Simulation summary

DFT-r2SCAN run on Tl2Si2O7 (P2_1/c, monoclinic) finished: net spin moment = 0.00 μ_B/atom
r²SCAN+rVV10 run on In8Te12S3 (C2/c, monoclinic) finished: net spin moment = 0.00 μ_B/atom
r²SCAN+rVV10 run on Ge3SbN3S3 (P6_3, hexagonal) finished: net spin moment = 0.00 μ_B/atom
DFT-r2SCAN run on YCo2B2 (I4/mmm) finished: net spin moment = 0.00 μ_B/atom
DFT-HSE06 run on Cd3SiO4F2 (Pnma, orthorhombic) finished: net spin moment = 0.00 μ_B/atom
DFT-PBEsol run on HfTiC (P6_3/mmc, hexagonal) finished: net spin moment = 0.00 μ_B/atom
r²SCAN+U run on Ti7V8SiO28 (P1, triclinic) (remark: the magnetic order is undecided) finished: net spin moment = 0.00 μ_B/atom
r²SCAN0 run on PdSnSi22O48 (C2/m, monoclinic) finished: net spin moment = 0.00 μ_B/atom
DFT-r2SCAN run on Ag12Cu4SbBr15 (Fmm2) (remark: the magnetic order is undecided) finished: net spin moment = 0.00 μ_B/atom
DFT-r2SCAN run on Cu3Pb (P4/nmm, tetragonal) finished: net spin moment = 0.00 μ_B/atom
DFT-r2SCAN run on CuSc7Zr8N16 (I4/mmm, tetragonal) finished: net spin moment = 0.00 μ_B/atom
DFT-r2SCAN run on Co5Ga2C (Cmmm, orthorhombic) (remark: the magnetic order is undecided) finished: net spin moment = 0.24 μ_B/atom
DFT-r2SCAN run on NaLa2Pd3 (Cmcm, orthorhombic) finished: net spin moment = 0.00 μ_B/atom
DFT-r2SCAN run on Ba2Sr4AlSiO9F (I-4, tetragonal) finished: net spin moment = 0.00 μ_B/atom
DFT-PBEsol run on ThRuInH2 (P6_3/mmc, hexagonal) finished: net spin moment = 0.00 μ_B/atom
DFT-r2SCAN run on NbP (P63/mmc) finished: net spin moment = 0.00 μ_B/atom
DFT-r2SCAN run on TaPt3 (Pm-3m) finished: net spin moment = 0.00 μ_B/atom
DFT-r2SCAN run on Sr7Ru12O36(O2)2 (C2/m, monoclinic) finished: net spin moment = 0.00 μ_B/atom
DFT-r2SCAN run on HfHg (P-3m1, trigonal) finished: net spin moment = 0.00 μ_B/atom
r²SCAN+rVV10 run on H2SiCO (P-62m, hexagonal) finished: net spin moment = 0.00 μ_B/atom
DFT-r2SCAN run on RbLiCeO3 (Cmcm, orthorhombic) finished: net spin moment = 0.00 μ_B/atom
HSEsol run on ZnHfN2 (P3m1, trigonal) finished: net spin moment = 0.00 μ_B/atom
r²SCAN+rVV10 run on Y2Si2O7 (C2/c) finished: net spin moment = 0.00 μ_B/atom
DFT-r2SCAN run on UPt5Cd2 (P4/mmm, tetragonal) finished: net spin moment = 0.00 μ_B/atom